compound  space group  theory  remark  result
PbSSeSn  No. 8  vdW-DF2  doubtful: it includes the strain energy of another functional's geometry  formation enthalpy -0.6 eV atom⁻¹
Ga2N7Sc5  No. 12  r2SCAN  -  effective mass of electrons 0.41 m_0